Calculated properties

When Zr2N2Te (P63/mmc) (at 5 GPa) is calculated with AM05, the near-Fermi-level density of states (DOS, window half-width ≈ 0.2 eV) is 0.108 states/eV per atom.
When tetragonal InBi (indium monobismuthide) (P4/nmm) (+0.8% biaxial strain parallel to (001)) is calculated with rev-vdW-DF2 (remark: doubtful), the near-Fermi-level density of states (DOS, window half-width ≈ 0.2 eV) is 0.295 states/eV per atom.